Mn2FeWO6 (P1) by r²SCAN+U → theoretical density 6.53 g/cm3, decomposition energy ΔE_d (compound minus competing phases) 33 meV per atom
tetragonal NaZn12 (I4/mmm, tetragonal) by DFT-r2SCAN → theoretical density 6.73 g/cm3, decomposition energy ΔE_d (compound minus competing phases) 62 meV per atom, E_coh 1.46 eV atom⁻¹, density of states at the Fermi level 0.35 per eV per atom
orthorhombic CaY2S4 (Pnma, orthorhombic) by DFT-r2SCAN → theoretical density 3.46 g/cm3, decomposition energy ΔE_d (compound minus competing phases) 22 meV per atom, E_coh 5.57 eV atom⁻¹; vs experiment: density 3.48 g/cm³ (Yb3S4 type, low-temperature modification, X-ray)
C15 NbCo2 by DFT-r2SCAN → theoretical density 8.99 g/cm3, decomposition energy ΔE_d (compound minus competing phases) 15 meV per atom, E_coh 5.36 eV atom⁻¹, density of states at the Fermi level 0.69 per eV per atom
CrVO4-type iron vanadate by r²SCAN+U → theoretical density 3.96 g/cm3, decomposition energy ΔE_d (compound minus competing phases) 4 meV per atom; vs experiment: FeVO4 (P-1): density 3.6 g/cm³
orthorhombic TmPd2Si (Pnma, orthorhombic) by DFT-r2SCAN → theoretical density 9.99 g/cm3, decomposition energy ΔE_d (compound minus competing phases) -8 meV per atom, density of states at the Fermi level 0.31 per eV per atom
orthorhombic ordered Sr0.5Ca0.5Zn (Pmc21, orthorhombic) by DFT-r2SCAN → theoretical density 3.71 g/cm3, decomposition energy ΔE_d (compound minus competing phases) 19 meV per atom, E_coh 1.92 eV atom⁻¹, density of states at the Fermi level 0.71 per eV per atom
Hg2CdSeS2 (I-4m2) by r²SCAN+rVV10 → theoretical density 6.86 g/cm3, decomposition energy ΔE_d (compound minus competing phases) 30 meV per atom, E_coh 2.34 eV atom⁻¹
monoclinic Gd2MoO6 by r²SCAN+rVV10 → theoretical density 7.16 g/cm3, decomposition energy ΔE_d (compound minus competing phases) -58 meV per atom, E_coh 6.72 eV atom⁻¹
triclinic PdTe7Se32 (P1, triclinic) by r²SCAN+rVV10 → theoretical density 4.68 g/cm3, decomposition energy ΔE_d (compound minus competing phases) 127 meV per atom, E_coh 2.60 eV atom⁻¹
tetragonal Cu6MnWSe8 (P-4m2, tetragonal) by r²SCAN+rVV10 → theoretical density 6.14 g/cm3, decomposition energy ΔE_d (compound minus competing phases) 22 meV per atom, E_coh 3.99 eV atom⁻¹, density of states at the Fermi level 0.21 per eV per atom
tetragonal Rb4SeBr2 (I41/amd, tetragonal) by r²SCAN+rVV10 → theoretical density 3.33 g/cm3, decomposition energy ΔE_d (compound minus competing phases) 42 meV per atom, E_coh 2.92 eV atom⁻¹
tetragonal ordered Cd0.5Zn0.5Te (I-42d, tetragonal) by r²SCAN+rVV10 → theoretical density 5.72 g/cm3, decomposition energy ΔE_d (compound minus competing phases) 3 meV per atom, E_coh 2.51 eV atom⁻¹
inverse trirutile Cr2WO6 by r²SCAN+rVV10 → theoretical density 6.90 g/cm3, decomposition energy ΔE_d (compound minus competing phases) -24 meV per atom, E_coh 6.11 eV atom⁻¹; vs experiment: density 6680 kg/m³
hexagonal scandium monosulfide (P63/mmc, hexagonal), no spin by DFT-r2SCAN → theoretical density 3.55 g/cm3, E_coh 5.55 eV atom⁻¹, density of states at the Fermi level 0.536 per eV per atom; vs experiment: ScS (Fm-3m): density 3.59 g/cm³ (pycnometry)
HfNi4P2 (P42/mnm), no spin by DFT-r2SCAN → theoretical density 9.46 g/cm3, E_coh 5.34 eV atom⁻¹, density of states at the Fermi level 0.774 per eV per atom